Computed values

Crystal	Symmetry	System	Functional	Result	measured
Mg₄SSe₂Te	#121	-	HSE06 hybrid DFT	calculated direct band gap 3.381 eV	-
chalcopyrite copper gallium disulfide	#122	uniaxial ε_[110] = -3%, ε_⊥ = 0	SCAN0	calculated direct band gap 3.219 eV	unstrained CuGaS2 (I-42d): band gap 2.4 eV
Cd3Be2S5	Imm2	-	DD-r²SCANH	calculated direct band gap 3.336 eV	-
Ca₂AlNbO₆	#225	-	HSE06 hybrid DFT	calculated direct band gap 4.612 eV; VRH shear modulus G 113.7 GPa; VRH Young's modulus 285.0 GPa; elastic modulus C11 343.9 GPa; elastic modulus C12 117.0 GPa; elastic modulus C44 113.8 GPa	-